Cu_i at the (10-12) twin boundary in WC-type TaN, most stable site, one solute atom per 0.69 nm²
functional: DFT (r2SCAN)
shortest Cu-N distance from the solute: 1.94 Å
shortest Cu-Ta distance from the solute: 2.35 Å
q_Bader of the Cu solute: -0.98 e
m_Hirshfeld of the Cu solute: 0.00 Bohr magnetons
Voronoi volume of the Cu solute: 12.7 Å3